Within RPBE//rev-vdW-DF2, the surface reaction C$_{2}$H$_{2}$_ads → CHC_ads + H_ads on single-crystal Ru(0001) (remark: not checked against measurements) is found to have a reaction energy for separately adsorbed reactants and products of -0.01 eV.

the reaction C2H4* → CH2CH* + H* on Ir(111) precovered with 3.9 CH3C per nm² (1.03 nm² cell) was studied in rev-vdW-DF2 (remark: not checked against measurements), where its reaction energy for separately adsorbed reactants and products equals -0.14 eV.

The reaction O-H* + SiMe3(NEt2) → O-SiMe3* + HNEt2 (SiMe3(NEt2) = (diethylamino)trimethylsilane) on amorphous SiO2 with 4.1 OH per nm² (1.45 nm² cell) was studied in ωB97M-V//r2SCAN+rVV10 (remark: not checked against measurements; one patch of a glass that a learned potential made; the reference surface relaxed to a lower form; the slab has a lower form), where its energy of the adsorbed products relative to the separated reactants equals -1.62 eV, its ΔE$_{r}$ for non-interacting reactants going to non-interacting products equals -1.00 eV and its energy cost of desorbing the volatile by-product equals 0.62 eV.

splitting of BHOC(CH$_{3}$)(CHC(CH$_{3}$)(O))* on Mo(321) into co-product adsorbates acetylacetonate (acac*) and BH* (acac: acetylacetonate) was studied in optB88-vdW//rev-vdW-DF2 (remark: not checked against measurements), where its reaction energy for separately adsorbed reactants and products equals -0.34 eV.

the reaction RhCp(CO)2* + O* → Rh(CO)2* + cyclo[CH(O)CHCHCHCH]* on Rh(111) was studied in optB88-vdW//rev-vdW-DF2 (remark: this method puts whole depositions too far uphill), where its reaction energy for separately adsorbed reactants and products equals 0.29 eV.

The etch step H(g) → H (on the site's own Si), with the surface's Ge-Si parted (the first reaction of H• near the Si-Ge dimer bond of (*Ge)2(*GeH)SiH) on Si0.5Ge0.5(100)-(2×1), with one H on each dimer atom (at a site where one Si atom starts bonded to H at 1.49, Ge at 2.38, Ge at 2.39, Ge at 2.44 Å, 1.22 nm² cell) was studied in rev-vdW-DF2//r2SCAN+rVV10 (remark: not checked against measurements; its electronic state is in doubt; one random arrangement of the alloy), where its energy of the product relative to the separated reactants equals -1.35 eV.

Within r2SCAN+rVV10//rev-vdW-DF2, Cl loss from SiCl$_{4}$* to give SiCl$_{3}$* and Cl* on Si-terminated C49-TiSi$_{2}$(021) (a axis shortest, b axis longest) (remark: not checked against measurements) is found to have a reaction energy for separately adsorbed reactants and products of -1.30 eV.

Within ωB97M-V//r2SCAN+rVV10, the reaction O-H* + Hf(NMe2)4 → O-Hf(NMe2)3* + HNMe2 (Hf(NMe2)4 = tetrakis(dimethylamido)hafnium) at a full inhibitor layer of (dimethylamino)trimethylsilane (bound by SiMe3(NMe2) + H* → SiC3H9* + C2H7N; 2.0 per nm²) on β-Si$_{3}$N$_{4}$(0001) surface terminated with 6.0 OH nm⁻² and 6.0 NH nm⁻² (simulation cell cross-section 1.50 nm²) (remark: not checked against measurements; the slab has a lower form) is found to have an energy of the adsorbed products relative to the separated reactants of -0.24 eV and a ΔE$_{r}$ for non-interacting reactants going to non-interacting products of -0.26 eV.

Within rev-vdW-DF2//r2SCAN+rVV10, the reaction [C2H3O2]* + AlMe3 → Me* + [C2H3O2]AlMe2* (AlMe3 = trimethylaluminium) at a full inhibitor layer of acetic acid (bound by AcOH + OH* → C2H3O2* + H2O; 5.4 per nm²) on amorphous Al$_{2}$O$_{3}$ surface with an OH density of 7.2 nm⁻² (simulation cell cross-section 1.11 nm²) (remark: not checked against measurements; one patch of a glass that a learned potential made; the reference layer relaxed to a lower form; the slab has a lower form) is found to have an energy of the adsorbed products relative to the separated reactants of 0.52 eV.

Within optB88-vdW//rev-vdW-DF2, the reaction Ta((CH3)3CN)(N(CH3)2)3(NH)* + H* → Ta((CH3)3CN)(N(CH3)2)2(NH)* + HN(CH3)2* on N-terminated ε-TaN(10-11) (remark: this method puts whole depositions too far uphill) is found to have a reaction energy for separately adsorbed reactants and products of -0.54 eV.

the reaction H2* + Cl* → HCl* + H* on Si-terminated NiSi2(111) was studied in rev-vdW-DF2 (remark: not checked against measurements), where its reaction energy for separately adsorbed reactants and products equals 0.87 eV.

The reaction O-H* + MoO2Cl2 → O-MoO2Cl* + HCl at a full inhibitor layer of aniline (bound by aniline + OH* → C6H6N* + H2O; 2.3 per nm²) on hydroxylated monoclinic ZrO2(-111), with 4.5 bridging OH per nm² (1.33 nm² cell) was studied in rev-vdW-DF2//r2SCAN+rVV10 (remark: not checked against measurements; the separated products may be too high), where its ΔE$_{r}$ for non-interacting reactants going to non-interacting products equals -0.14 eV.